Relaxed structures from a DFT study of Ge on As's site at the Ga core of the Lomer edge dislocation in GaAs (F-43m)

They can include metastable forms and reference structures, such as a clean host or a free molecule. Learned potentials proposed many of the starting structures, and made any amorphous part.

The defect in the dipole's cell (As279Ga280Ge, charge -1), relaxed in r2SCAN:
560
Lattice="19.9079 -20.1493 -2.0116 19.9108 20.1493 1.9971 0 0 16.0337" pbc="T T T"
Ga 19.963 -17.995 -0.006
As 22.058 -16.584 -0.007
As 18.078 -16.511 -0.006
Ga 24.429 -12.296 -0.008
Ga 20.443 -12.248 -0.006
Ga 16.547 -12.138 -0.005
Ga 12.632 -11.975 -0.003
As 26.512 -10.891 -0.009
As 18.533 -10.751 -0.005
As 22.455 -10.81 -0.008
As 10.616 -10.673 -0.002
As 14.639 -10.676 -0.004
Ga 8.631 -6.673 -0.002
Ga 12.597 -6.673 -0.003
Ga 16.495 -6.56 -0.004
Ga 20.363 -6.471 -0.006
Ga 24.376 -6.469 -0.008
Ga 28.469 -6.379 -0.009
Ga 32.586 -6.377 -0.01
As 10.615 -5.363 -0.003
As 6.725 -5.224 -0.001
As 14.501 -5.22 -0.003
As 18.351 -5.031 -0.005
As 22.316 -5.025 -0.007
As 26.356 -4.974 -0.009
As 34.697 -4.974 -0.011
As 30.527 -4.853 -0.01
Ga 9.389 -1.245 -0.011
Ga 11.824 -1.232 -0.002
Ga 5.546 -0.811 -0.003
Ga 15.663 -0.813 -0.005
Ga 1.552 -0.737 -0.003
Ga 19.684 -0.739 -0.006
Ga 23.723 -0.697 -0.007
Ga 37.331 -0.694 -0.012
Ga 27.821 -0.621 -0.009
Ga 33.241 -0.619 -0.01
As 19.558 -19.404 1.996
Ga 18.297 -15.092 1.997
Ga 22.268 -15.143 1.986
As 20.334 -13.673 1.997
As 24.35 -13.731 2.009
As 16.48 -13.515 2
Ga 18.53 -9.357 1.999
Ga 22.452 -9.365 1.996
Ga 26.5 -9.401 1.993
Ga 10.615 -9.33 2.002
Ga 14.627 -9.33 2
As 8.606 -8.016 2.002
As 12.624 -8.016 2.001
As 16.577 -7.929 2
As 20.469 -7.894 1.998
As 24.464 -7.928 1.996
As 28.512 -7.875 1.995
Ga 10.614 -4.029 2.002
Ga 6.84 -3.858 2.002
Ga 14.381 -3.857 2.001
Ga 18.152 -3.618 1.998
Ga 22.125 -3.594 1.997
Ga 26.22 -3.518 1.995
Ga 34.837 -3.517 1.994
Ga 30.531 -3.36 1.994
As 8.79 -2.515 2.002
As 12.434 -2.509 2.002
As 5.117 -2.21 2.004
As 16.104 -2.206 1.999
As 20.044 -2.144 1.998
As 24.055 -2.116 1.997
As 36.995 -2.115 1.992
As 28.224 -2.023 1.995
As 32.833 -2.021 1.994
Ga 8.137 1.946 2.002
Ga 13.028 1.935 2
Ga 4.131 2.129 2.005
Ga 17.175 2.103 1.998
Ga 21.189 2.147 1.998
Ga 25.13 2.202 1.997
Ga 35.93 2.212 1.992
Ga 28.798 2.681 1.995
Ga 32.265 2.684 1.994
As 10.628 3.098 2.001
Ge 6.253 3.481 2.004
As 14.994 3.467 2
As 19.097 3.584 1.999
As 23.07 3.634 1.998
As 26.773 3.929 1.995
As 34.286 3.937 1.993
As 30.53 4.278 1.995
Ga 8.605 7.703 2.001
Ga 12.634 7.72 2.001
Ga 16.711 7.866 2
Ga 20.703 7.898 1.998
Ga 24.597 8.006 1.997
Ga 28.512 8.171 1.995
As 10.617 9.245 2.002
As 14.633 9.267 2.001
As 18.69 9.336 2
As 22.611 9.394 1.997
As 26.504 9.469 1.996
Ga 24.643 13.586 1.997
Ga 16.769 13.682 2.001
Ga 20.776 13.675 1.999
As 18.825 15.124 2
As 22.786 15.113 1.998
Ga 19.957 -18.001 3.999
As 22.047 -16.564 3.997
As 18.079 -16.509 4.002
Ga 24.424 -12.279 3.999
Ga 20.443 -12.248 4
Ga 16.547 -12.138 4.003
Ga 12.632 -11.976 4.005
As 26.512 -10.885 4.001
As 18.533 -10.751 4.003
As 22.449 -10.802 4.005
As 10.615 -10.673 4.006
As 14.639 -10.676 4.004
Ga 8.631 -6.673 4.007
Ga 12.597 -6.673 4.005
Ga 16.494 -6.559 4.004
Ga 20.363 -6.471 4.001
Ga 24.376 -6.468 4
Ga 28.469 -6.379 3.998
Ga 32.586 -6.377 3.998
As 10.615 -5.363 4.006
As 6.725 -5.224 4.006
As 14.501 -5.22 4.005
As 18.351 -5.031 4.002
As 22.316 -5.025 4.001
As 26.356 -4.973 3.999
As 34.697 -4.974 3.998
As 30.527 -4.853 3.999
Ga 9.388 -1.246 4.015
Ga 11.823 -1.232 4.006
Ga 5.546 -0.81 4.01
Ga 15.663 -0.813 4.003
Ga 1.553 -0.738 4.015
Ga 19.684 -0.739 4.002
Ga 23.723 -0.697 4.001
Ga 37.332 -0.693 3.996
Ga 27.821 -0.621 3.999
Ga 33.241 -0.618 3.998
As 7.747 0.514 3.996
As 13.472 0.538 3.999
As 3.663 0.699 3.995
As 17.548 0.697 4.002
As 21.581 0.746 4.002
As 25.623 0.814 4.001
As 35.434 0.822 3.996
As 29.287 1.343 3.999
As 31.775 1.345 3.998
Ga 10.612 4.635 3.997
Ga 6.398 4.888 3.973
Ga 14.829 4.912 4.002
Ga 18.883 5.008 4.003
Ga 22.852 5.051 4.002
Ga 26.682 5.303 4
Ga 34.376 5.31 3.997
Ga 30.529 5.579 3.999
As 8.58 6.217 4.016
As 12.653 6.217 4.005
As 16.796 6.412 4.004
As 20.815 6.474 4.003
As 24.667 6.627 4.001
As 28.518 6.835 4
As 32.538 6.84 3.998
Ga 10.62 10.747 4.005
Ga 14.645 10.757 4.005
Ga 18.69 10.782 4.004
Ga 22.611 10.789 4.001
Ga 26.515 10.817 4
As 16.681 12.221 4.005
As 20.671 12.25 4.003
As 24.563 12.215 4.001
As 12.633 12.276 4.006
Ga 22.983 16.531 4.002
Ga 19.02 16.559 4.004
As 21.094 18.006 4.003
As 19.556 -19.402 6.006
Ga 18.297 -15.092 6.006
Ga 22.262 -15.143 6.002
As 20.333 -13.67 6.006
As 24.348 -13.735 6.004
As 16.48 -13.516 6.008
Ga 18.529 -9.357 6.007
Ga 22.45 -9.36 6.007
Ga 26.5 -9.397 6.002
Ga 10.615 -9.33 6.01
Ga 14.627 -9.33 6.008
As 8.605 -8.017 6.011
As 12.624 -8.016 6.009
As 16.577 -7.929 6.008
As 20.466 -7.891 6.008
As 24.464 -7.926 6.005
As 28.512 -7.874 6.004
Ga 10.618 -4.034 6.013
Ga 6.839 -3.865 6.012
Ga 14.382 -3.858 6.01
Ga 18.153 -3.618 6.006
Ga 22.126 -3.593 6.005
Ga 26.22 -3.517 6.003
Ga 34.837 -3.517 6.002
Ga 30.531 -3.36 6.003
As 8.791 -2.526 6.015
As 12.436 -2.51 6.01
As 5.117 -2.216 6.011
As 16.104 -2.207 6.006
As 20.044 -2.144 6.006
As 24.055 -2.116 6.005
As 36.995 -2.115 6
As 28.224 -2.022 6.004
As 32.832 -2.021 6.002
Ga 8.149 1.901 5.998
Ga 13.031 1.916 6.005
Ga 4.057 2.092 6.003
Ga 17.171 2.101 6.006
Ga 21.187 2.146 6.006
Ga 25.13 2.202 6.006
Ga 35.93 2.211 6
Ga 28.797 2.681 6.003
Ga 32.266 2.684 6.002
As 10.607 3.106 6.004
As 6.23 3.48 6.014
As 14.986 3.467 6.007
As 19.094 3.583 6.007
As 23.068 3.634 6.006
As 26.772 3.929 6.004
As 34.287 3.937 6.002
As 30.53 4.278 6.003
Ga 8.608 7.717 6.005
Ga 12.634 7.72 6.008
Ga 16.711 7.866 6.008
Ga 20.703 7.898 6.007
Ga 24.597 8.006 6.005
Ga 28.512 8.171 6.004
As 10.621 9.25 6.014
As 14.632 9.267 6.009
As 18.69 9.336 6.008
As 22.61 9.394 6.005
As 26.504 9.469 6.004
Ga 24.643 13.587 6.005
Ga 16.769 13.682 6.009
Ga 20.776 13.676 6.007
As 18.825 15.124 6.007
As 22.786 15.113 6.006
Ga 19.954 -18.002 8.011
As 22.045 -16.564 8.01
As 18.078 -16.508 8.011
Ga 24.43 -12.287 8.009
Ga 20.443 -12.247 8.011
Ga 16.548 -12.139 8.012
Ga 12.633 -11.976 8.013
As 26.511 -10.884 8.008
As 18.533 -10.751 8.012
As 22.454 -10.807 8.009
As 10.616 -10.673 8.014
As 14.64 -10.677 8.012
Ga 8.632 -6.675 8.016
Ga 12.599 -6.676 8.015
Ga 16.495 -6.56 8.013
Ga 20.361 -6.468 8.01
Ga 24.376 -6.467 8.009
Ga 28.469 -6.377 8.007
Ga 32.587 -6.374 8.006
As 10.616 -5.366 8.017
As 6.725 -5.228 8.016
As 14.501 -5.221 8.014
As 18.349 -5.03 8.011
As 22.315 -5.024 8.01
As 26.356 -4.972 8.008
As 34.698 -4.973 8.006
As 30.527 -4.852 8.007
Ga 9.39 -1.241 8.014
Ga 11.825 -1.235 8.014
Ga 5.547 -0.825 8.016
Ga 15.667 -0.816 8.011
Ga 1.542 -0.743 8.017
Ga 19.684 -0.739 8.011
Ga 23.723 -0.697 8.009
Ga 37.328 -0.696 8.004
Ga 27.821 -0.621 8.008
Ga 33.24 -0.619 8.006
As 7.742 0.524 8.013
As 13.473 0.535 8.01
As 3.672 0.694 8.015
As 17.547 0.697 8.01
As 21.581 0.746 8.01
As 25.622 0.814 8.01
As 35.434 0.822 8.004
As 29.287 1.343 8.008
As 31.776 1.346 8.007
Ga 10.61 4.629 8.009
Ga 6.399 4.899 8.017
Ga 14.825 4.91 8.011
Ga 18.881 5.007 8.011
Ga 22.851 5.05 8.01
Ga 26.682 5.303 8.008
Ga 34.377 5.31 8.006
Ga 30.529 5.579 8.007
As 8.578 6.213 8.013
As 12.648 6.214 8.013
As 16.793 6.411 8.012
As 20.813 6.474 8.011
As 24.666 6.627 8.009
As 28.518 6.835 8.008
As 32.538 6.839 8.006
Ga 10.62 10.75 8.016
Ga 14.644 10.757 8.014
Ga 18.689 10.782 8.012
Ga 22.611 10.788 8.01
Ga 26.515 10.816 8.009
As 16.68 12.221 8.013
As 20.671 12.249 8.011
As 24.563 12.215 8.009
As 12.634 12.278 8.015
Ga 22.981 16.526 8.012
Ga 19.015 16.554 8.013
As 21.09 18 8.012
As 19.556 -19.402 10.017
Ga 18.297 -15.092 10.017
Ga 22.262 -15.143 10.019
As 20.333 -13.67 10.015
As 24.347 -13.735 10.014
As 16.48 -13.515 10.017
Ga 18.53 -9.357 10.016
Ga 22.45 -9.36 10.012
Ga 26.5 -9.397 10.014
Ga 10.616 -9.331 10.018
Ga 14.629 -9.333 10.017
As 8.606 -8.019 10.019
As 12.626 -8.019 10.017
As 16.577 -7.93 10.017
As 20.467 -7.892 10.013
As 24.464 -7.926 10.012
As 28.512 -7.874 10.011
Ga 10.614 -4.03 10.018
Ga 6.841 -3.865 10.019
Ga 14.382 -3.859 10.018
Ga 18.153 -3.618 10.016
Ga 22.126 -3.593 10.014
Ga 26.219 -3.517 10.013
Ga 34.836 -3.518 10.011
Ga 30.53 -3.36 10.012
As 8.789 -2.517 10.018
As 12.435 -2.509 10.019
As 5.117 -2.217 10.021
As 16.104 -2.208 10.016
As 20.044 -2.144 10.015
As 24.055 -2.116 10.014
As 36.994 -2.115 10.009
As 28.224 -2.022 10.012
As 32.832 -2.021 10.011
Ga 8.169 1.902 10.02
Ga 13.037 1.913 10.017
Ga 4.051 2.092 10.022
Ga 17.171 2.1 10.015
Ga 21.187 2.146 10.014
Ga 25.13 2.202 10.014
Ga 35.93 2.211 10.009
Ga 28.798 2.681 10.012
Ga 32.266 2.684 10.011
As 10.61 3.107 10.018
As 6.234 3.466 10.021
As 14.986 3.468 10.017
As 19.093 3.584 10.015
As 23.068 3.634 10.015
As 26.772 3.929 10.012
As 34.287 3.937 10.01
As 30.53 4.279 10.011
Ga 8.6 7.712 10.019
Ga 12.631 7.717 10.018
Ga 16.709 7.865 10.016
Ga 20.702 7.897 10.015
Ga 24.596 8.005 10.013
Ga 28.512 8.17 10.012
As 10.616 9.245 10.018
As 14.63 9.266 10.017
As 18.689 9.335 10.016
As 22.61 9.393 10.013
As 26.503 9.468 10.013
Ga 24.642 13.583 10.014
Ga 16.768 13.68 10.018
Ga 20.774 13.673 10.016
As 18.824 15.122 10.017
As 22.785 15.109 10.015
Ga 19.957 -18.001 12.023
As 22.048 -16.564 12.023
As 18.079 -16.509 12.02
Ga 24.425 -12.279 12.02
Ga 20.443 -12.248 12.022
Ga 16.548 -12.139 12.021
Ga 12.633 -11.976 12.022
As 26.513 -10.885 12.016
As 18.533 -10.751 12.02
As 22.45 -10.802 12.014
As 10.616 -10.673 12.023
As 14.64 -10.677 12.022
Ga 8.632 -6.675 12.023
Ga 12.599 -6.676 12.02
Ga 16.495 -6.56 12.021
Ga 20.363 -6.471 12.019
Ga 24.376 -6.468 12.018
Ga 28.469 -6.379 12.017
Ga 32.586 -6.377 12.015
As 10.616 -5.366 12.02
As 6.725 -5.228 12.023
As 14.501 -5.221 12.022
As 18.351 -5.032 12.02
As 22.316 -5.025 12.018
As 26.356 -4.973 12.017
As 34.696 -4.974 12.014
As 30.527 -4.853 12.016
Ga 9.39 -1.242 12.023
Ga 11.825 -1.235 12.023
Ga 5.547 -0.825 12.026
Ga 15.667 -0.816 12.021
Ga 1.542 -0.743 12.027
Ga 19.684 -0.739 12.019
Ga 23.723 -0.697 12.018
Ga 37.329 -0.696 12.014
Ga 27.821 -0.621 12.017
Ga 33.24 -0.619 12.015
As 7.742 0.524 12.026
As 13.473 0.535 12.023
As 3.672 0.694 12.029
As 17.547 0.697 12.02
As 21.581 0.746 12.019
As 25.622 0.815 12.018
As 35.434 0.822 12.013
As 29.287 1.344 12.016
As 31.776 1.346 12.015
Ga 10.61 4.629 12.028
Ga 6.399 4.9 12.026
Ga 14.825 4.91 12.022
Ga 18.881 5.008 12.02
Ga 22.851 5.051 12.019
Ga 26.682 5.303 12.017
Ga 34.377 5.31 12.015
Ga 30.529 5.579 12.016
As 8.579 6.213 12.025
As 12.648 6.214 12.023
As 16.793 6.411 12.021
As 20.813 6.474 12.019
As 24.666 6.627 12.017
As 28.518 6.835 12.016
As 32.538 6.84 12.015
Ga 10.621 10.75 12.021
Ga 14.644 10.756 12.021
Ga 18.689 10.781 12.02
Ga 22.61 10.786 12.018
Ga 26.515 10.814 12.017
As 16.679 12.219 12.021
As 20.671 12.248 12.019
As 24.562 12.212 12.017
As 12.634 12.278 12.021
Ga 22.98 16.523 12.019
Ga 19.015 16.554 12.021
As 21.092 18.001 12.019
As 19.557 -19.404 14.026
Ga 18.297 -15.092 14.026
Ga 22.268 -15.142 14.035
As 20.334 -13.673 14.024
As 24.351 -13.731 14.009
As 16.48 -13.516 14.025
Ga 18.53 -9.357 14.025
Ga 22.452 -9.365 14.023
Ga 26.5 -9.401 14.023
Ga 10.615 -9.33 14.027
Ga 14.627 -9.33 14.025
As 8.606 -8.017 14.028
As 12.624 -8.015 14.026
As 16.577 -7.929 14.025
As 20.469 -7.894 14.023
As 24.464 -7.928 14.022
As 28.512 -7.876 14.02
Ga 10.618 -4.034 14.024
Ga 6.839 -3.865 14.027
Ga 14.382 -3.858 14.026
Ga 18.154 -3.619 14.024
Ga 22.126 -3.594 14.022
Ga 26.22 -3.518 14.021
Ga 34.836 -3.518 14.019
Ga 30.531 -3.36 14.02
As 8.791 -2.526 14.022
As 12.436 -2.509 14.028
As 5.117 -2.216 14.031
As 16.105 -2.207 14.026
As 20.044 -2.145 14.024
As 24.055 -2.116 14.022
As 36.994 -2.116 14.018
As 28.224 -2.023 14.021
As 32.832 -2.021 14.019
Ga 8.15 1.901 14.041
Ga 13.031 1.917 14.029
Ga 4.058 2.093 14.04
Ga 17.171 2.101 14.024
Ga 21.188 2.146 14.023
Ga 25.13 2.202 14.023
Ga 35.93 2.211 14.018
Ga 28.797 2.681 14.02
Ga 32.266 2.684 14.02
As 10.608 3.106 14.032
As 6.231 3.48 14.028
As 14.986 3.467 14.027
As 19.094 3.584 14.024
As 23.068 3.634 14.023
As 26.772 3.929 14.021
As 34.287 3.937 14.019
As 30.53 4.279 14.02
Ga 8.61 7.718 14.033
Ga 12.634 7.72 14.028
Ga 16.71 7.866 14.025
Ga 20.703 7.897 14.024
Ga 24.597 8.005 14.022
Ga 28.512 8.17 14.021
As 10.621 9.251 14.023
As 14.632 9.267 14.025
As 18.69 9.335 14.025
As 22.61 9.393 14.023
As 26.504 9.468 14.022
Ga 24.642 13.583 14.021
Ga 16.767 13.68 14.025
Ga 20.774 13.673 14.023
As 18.823 15.122 14.024
As 22.785 15.109 14.023
As 7.747 0.514 16.043
As 13.473 0.538 16.034
As 3.665 0.699 16.049
As 17.548 0.697 16.028
As 21.582 0.745 16.027
As 25.623 0.814 16.027
As 35.434 0.822 16.021
As 29.287 1.343 16.024
As 31.775 1.345 16.024
Ga 10.612 4.636 16.039
Ga 14.829 4.912 16.031
Ga 18.883 5.008 16.028
Ga 22.852 5.05 16.027
Ga 26.682 5.303 16.025
Ga 34.377 5.31 16.023
Ga 30.529 5.579 16.024
As 8.58 6.217 16.021
As 12.653 6.216 16.03
As 16.796 6.412 16.029
As 20.815 6.474 16.028
As 24.667 6.627 16.026
As 28.518 6.835 16.025
As 32.538 6.839 16.023
Ga 10.62 10.746 16.032
Ga 14.645 10.756 16.03
Ga 18.689 10.781 16.029
Ga 22.611 10.788 16.027
Ga 26.515 10.816 16.026
As 16.68 12.221 16.03
As 20.671 12.249 16.028
As 24.563 12.215 16.026
As 12.633 12.276 16.031
Ga 22.981 16.525 16.026
Ga 19.015 16.555 16.028
As 21.09 18 16.028
Ga 6.398 4.887 16.069
